Calculated properties

HSE06@PBE predicts that an atomically thin sheet of SrH4O3 [Pmc21, orthorhombic] (layer number N = 1) has a CBM depth below vacuum of 1.12 eV.